DFT-PBEsol run on SnZnTi2(110) [Pmmm, #47], 4.7-Å-thick slab finished: ⟨dNN⟩ = 2.714 angstrom, height difference between the highest and lowest nuclei in the film = 3.514 angstrom, shortest nearest-neighbor distance = 2.660 angstrom
DFT-PBEsol run on CaSi, (001) film, about 8 Å thick, with Y for the outermost Ca finished: ⟨dNN⟩ = 2.725 angstrom, distance between the outermost atomic planes = 5.961 angstrom, distance from a substituted site to the nearest host atom in the film = 2.984 angstrom
DFT-PBE run on NiPd(100) [Pmmn, #59], 8.1-Å-thick slab finished: ⟨dNN⟩ = 2.484 angstrom, height difference between the highest and lowest nuclei in the film = 6.807 angstrom, shortest nearest-neighbor distance = 2.431 angstrom
DFT-PBEsol run on LaYO3 [P3m1], (11-20) surface, 7.6 Å film finished: ⟨dNN⟩ = 2.209 angstrom, height difference between the highest and lowest nuclei in the film = 5.930 angstrom, shortest nearest-neighbor distance = 2.133 angstrom
PBE+D3(BJ) run on 1T-PtSe2 [P-3m1], sheet, 5 layers finished: ⟨dNN⟩ = 2.523 angstrom, distance between the outermost atomic planes = 22.06 angstrom, average spacing between neighboring layers = 4.865 angstrom
DFT-PBE run on Bi2AuAgSr2(11-20) [P-6m2, #187], 4.9-Å-thick slab finished: ⟨dNN⟩ = 2.921 angstrom, height difference between the highest and lowest nuclei in the film = 3.137 angstrom, shortest nearest-neighbor distance = 2.824 angstrom
DFT-PBEsol run on WRuO5(010) [Amm2, #38], 3.9-Å-thick slab finished: ⟨dNN⟩ = 1.857 angstrom, height difference between the highest and lowest nuclei in the film = 3.092 angstrom, shortest nearest-neighbor distance = 1.789 angstrom
DFT-PBE run on CaCo2As2 [I4/mmm], (101) surface, 3.7 Å film finished: ⟨dNN⟩ = 2.372 angstrom, height difference between the highest and lowest nuclei in the film = 3.189 angstrom, shortest nearest-neighbor distance = 2.210 angstrom